amorphous InGaZnO4 of low density (4.75 g/cm³), In atom (neighbours O at 2.08, 2.15, 2.17, 2.35 and 2.46 Å; nearest metal Ga at 2.96 Å; 2.09 Å from the defect) with the most spin in its sphere at an O vacancy (charge +1; the missing O was bonded to 2 In, 1 Ga and 1 Zn; nearest metals Ga at 2.1 Å, In at 2.1 Å, Zn at 2.6 Å, In at 2.6 Å and Zn at 3.5 Å) | r²SCAN (remark: a learned potential made the glass; this form is never the stable one in HSE06) | Ns↑ − Ns↓ in the atom's PAW sphere: 0.064 electrons | p-projected spin density integrated over the atomic PAW sphere: 0.033 electrons | d-projected spin population within the atomic PAW sphere: 0.008 electrons
amorphous In-Ga-Zn-O (In:Ga:Zn = 1:4:1), In atom (neighbours O at 2.10, 2.18, 2.32 and 2.35 Å; H at 2.04 Å; nearest metal Ga at 2.95 Å; 1.84 Å from the defect) at an O vacancy holding one H (charge 0; as H on metal; the missing O was bonded to 1 In, 1 Ga and 1 Zn; nearest metals Ga at 1.7 Å, In at 1.8 Å, Zn at 2.1 Å, Ga at 3.5 Å and Zn at 3.6 Å) | LAK on r2SCAN geometries (remark: a learned potential made the glass; it may ionize in a larger cell; this form is never the stable one in HSE06) | Ns↑ − Ns↓ in the atom's PAW sphere: 0.056 electrons | p-projected spin density integrated over the atomic PAW sphere: 0.045 electrons | d-projected spin population within the atomic PAW sphere: 0.008 electrons
amorphous In-Ga-Zn-O (In:Ga:Zn = 1:2:1), Ga atom (neighbours O at 1.84, 1.87 and 1.95 Å; nearest metal Zn at 2.94 Å; 1.9 Å from the defect) with the most spin in its sphere at an O vacancy (charge +1; the missing O was bonded to 3 Ga; nearest metals Ga at 1.8 Å, Ga at 1.9 Å, Ga at 2.1 Å, Zn at 2.7 Å and Ga at 3.6 Å) | LAK on r2SCAN geometries (remark: a learned potential made the glass; this form is never the stable one in HSE06) | Ns↑ − Ns↓ in the atom's PAW sphere: 0.143 electrons | p-projected spin density integrated over the atomic PAW sphere: 0.125 electrons | d-projected spin population within the atomic PAW sphere: 0.004 electrons
amorphous gallium zinc oxide with an atomic Ga:Zn ratio of 1:1, O atom (neighbours Ga at 1.83 Å (which has 3 O), Ga at 1.86 Å (4 O), Zn at 2.18 Å (4 O); 2.8 Å from the defect) at an O vacancy (charge +1; the missing O was bonded to 1 Ga and 2 Zn; nearest metals Zn at 1.7 Å, Ga at 1.9 Å, Zn at 2.1 Å, Ga at 3.1 Å and Ga at 3.4 Å) | HSE06 on r2SCAN geometries (remark: a learned potential made the glass; this form is never the stable one in HSE06) | Ns↑ − Ns↓ in the atom's PAW sphere: 0.005 electrons | p-projected spin density integrated over the atomic PAW sphere: 0.076 electrons